cubic W (space group Im-3m), atomic O adsorbate on the (110)-oriented surface, unreconstructed vicinal (5 4 -1) surface, steps along [1-11], terrace width 11.6 Å, one O per 8.2 Å of step length, O at a step site coordinated to 2 terrace and 1 step-foot W atoms by DFT (PBEsol) (remark: not checked against measurements; on a coarse k-mesh; may be a saddle) => energy above its best site at the step 0.59 eV